At the PBE level, GaAl2N3 (Cm) (-3.6% uniaxial strain along [100]) shows a hole effective mass mh* harmonically averaged over directions of 0.631 mₑ, an elastic strain energy of 13.24 meV per atom and a uniaxial stress σ (positive in tension) of -10.59 GPa.